Cd2Zn4S3Se3 (Pmm2), tellurium substitutional on selenium (Te(Se)) (site 2 of 3), site fraction 1/6 by DFT-PBEsol -> ΔE_sub 0.68 eV
La2FeAlO6 (I4/m), neutral Al vacancy, 40-atom cell by DFT-PBEsol (remark: not the ground state) -> total magnetization of the cell 15 μB, highest spin moment of any atom 2.883 μB
Hf4TaSe10 (C2/m) by HSE06+D3(BJ) -> DOS within ~0.4 eV of EF 0.216 states/eV per atom
Sn6AsTe3S2 (C2/m) by OFR2 -> theoretical electronic band gap 0.00 eV